First-principles data

Q: What does r²SCAN+rVV10 give for a Ga atom (in CH3Ga; bonded to C, and to 3 O of the surface) of the adsorbed product of the step O-H* + O-GaMe2* → (O)2GaMe* + CH4 (earlier: GaMe3 binds at O-H and loses Me as CH4) on (0001)-oriented α-Al2O3 with its surface hydroxylated to 15.3 bridging OH per nm² (θ = 0.73 nm⁻²) (remark: the product may have lower forms)?
A: The gallium–carbon bond length is 1.95 Å, the d_min(Ga_ads–O_surf) is 1.80 Å, the longest Ga–O bond length to the surface is 1.99 Å and the vertical distance above the highest heavy atom of the adsorbate-free surface is 0.8 Å.